First-principles data

crystal & symmetry & case & theory & remark & E_f [eV] \\
\hline
ordered CdS0.875Se0.125 & Pmm2 & V_Cd^0 (site 5 of 6), 32-atom cell, from the pure elements & optB88-vdW & doubtful: it includes the strain energy of another functional's geometry & 3.40 \\